HCOOH* → COOH* + H* on Ru(0001) already carrying 11.8 × 10¹⁴ F adatoms/cm², periodic surface cell of 1.02 square nanometres; r2SCAN+rVV10//rev-vdW-DF2 (remark: not checked against measurements); reaction energy relative to isolated adsorbed species, without coadsorbate interactions: 1.18 eV
rhodium aluminide (space group No. 221), vacancy-mediated migration of Ti, substitutional on the Rh site, paired with V_Rh; r2SCAN meta-GGA (remark: not checked against measurements); solute–vacancy binding energy (positive = attractive): 0.14 eV
hexagonal boron nitride, O_N–Al_B pair, at the measured lattice, charge 0, spin 1/2, about Cs symmetry, nucleus: B with 3 N at 1.44 to 1.45 Å, 2.56 Å from the atom with the most spin, mean of 2 alike; HSE06 hybrid DFT (remark: in a test radical the isotropic part was over 25% off the all-electron value); A(¹¹B) principal value (smallest in magnitude): -0.54 MHz; ¹¹B principal hyperfine component A_2 (intermediate in magnitude): 1.59 MHz; largest-magnitude principal value of the ¹¹B hyperfine tensor: -3.03 MHz; core spin-polarisation contribution to the ¹¹B Fermi contact term: -1.82 MHz
solid Mo(C4H7)(C5H5)(CO)2 (C4H7 has SMILES C=C([CH2-])C), molecular crystal, space group P21/c, 4 formula units per primitive cell, hypothetical packing copied from the Cr analogue; r2SCAN+rVV10//rev-vdW-DF2 (remark: the same calculation in rev-vdW-DF2 missed its lab check on differences between like compounds); heat of sublimation at 298 K: 101.3 kJ/mol
a-In-W-O (In:W = 14:1) containing an H_i defect; HSE06 (relaxed in HSE06) (remark: a learned potential made the glass; probably too shallow; leaves out levels buried in the valence band); standard deviation across sites of the occupied Kohn–Sham hydrogen level, in the -1 charge state: 0.17 eV
Mo2C (space group Pbcn), interstitial Pt; r2SCAN meta-GGA; Bader charge on Pt: -0.86 e; Pt magnetic moment: 0 μ_B; defect relaxation volume: 18.9 Å3; minimum Pt-C distance: 2.30 Å; minimum Pt-Mo distance: 2.35 Å
gas-phase dissociative electron attachment e⁻ + BCl2(hfac) → BCl(hfac)⁻ + Cl, hfac: hexafluoroacetylacetonato; r2SCAN-D4//ωB97X-D3(BJ) (remark: not checked against measurements); thermochemical threshold at 0 K: 0.54 eV
interstitial Ir in H-free amorphous SiOC at 9% C, E_F halfway between the valence and conduction band edges; PBEsol on r2SCAN geometries (remark: not checked against measurements; the glass is a bond-switching model); thermodynamically stable charge state: 1 e